Computed values

Q: What does r2SCAN give for a sheet of H2P2ZrO6?
A: The lattice constant a is 5.458 Å and the height between the outermost atoms is 6.054 Å.

Q: What does r2SCAN give for MoTiB$_{4}$ (P6/mmm)?
A: The lattice constant a is 3.044 Å and the lattice constant c is 6.416 Å.

Task: estimate the r2SCAN result for substitutional P on the As site in Cu$_{2}$AsO$_{4}$ (I4$_{1}$/amd) (1 out of 4).
Answer: lattice constant a 5.568 Å, lattice constant c 10.14 Å, mean distance from the doped site to its 4 nearest neighbours 1.550 Å and change in volume per atom -1.145 %

Q: What does rVV10 give for substitutional In on the Ge site (3-fold site) in Ge$_{2}$SbSe$_{3}$ (P$\bar{1}$) (1 out of 12)?
A: The lattice constant a is 3.799 Å, the lattice constant b is 8.158 Å, the lattice constant c is 10.70 Å, the mean distance from the doped site to its 3 nearest neighbours is 2.800 Å and the change in volume per atom is 0.928 %.

Task: estimate the r2SCAN result for In$_{3}$PdMg$_{12}$ (P4/mmm).
Answer: lattice constant a 4.397 Å and lattice constant c 17.43 Å

Task: estimate the r2SCAN result for ordered In$_{0.6}$Al$_{0.4}$As (I$\bar{4}$m2).
Answer: lattice constant a 4.190 Å and lattice constant c 29.74 Å

Task: estimate the r2SCAN result for ordered Sc$_{2}$S$_{0.5}$Se$_{2.5}$ (C2/m).
Answer: lattice constant a 16.61 Å, lattice constant b 3.817 Å and lattice constant c 7.738 Å

Q: What does r2SCAN give for substitutional N on the O site in cesium auride oxide (P6$_{3}$/mmc) (1 out of 6)?
A: The lattice constant a is 7.896 Å, the lattice constant c is 7.097 Å, the mean distance from the doped site to its 6 nearest neighbours is 2.918 Å and the change in volume per atom is 0.884 %.